Sc4Ag4Al3Ga in Imm2
functional: r²SCAN
remark: doubtful: the cell and its end members may not have kept one structure
ΔH$_{mix}$ relative to ScAgGa (P$\bar{6}$m2) and ScAgAl (P$\bar{6}$m2): -1.375 meV/atom